DFT results

At the BLYP level, tetragonal CsO2 (space group I4/mmm) shows a spin moment of O of 0.32 μB.